{"formula": "molybdenum monocarbide", "case": "(10-10)-oriented film, thickness ≈ 10 Å, As substituted for the outermost C", "xc": "DFT (PBE)", "work function [eV]": 4.89}
{"formula": "InSc2N3", "case": "(10-10) film, about 11 Å thick ({211} on the underlying cubic axes), with As for the outermost N", "xc": "DFT (PBE)", "work function [eV]": 4.04}
{"formula": "platinum silicide", "case": "(100)-oriented film, thickness ≈ 11 Å, Al substituted for the outermost Si", "xc": "PW91", "work function [eV]": 4.33}
{"formula": "Co2Pd", "case": "(110)-oriented film, ~7 Å thick ({100} of the parent cubic lattice), outermost Pd replaced by Cu", "xc": "rVV10", "work function [eV]": 4.91}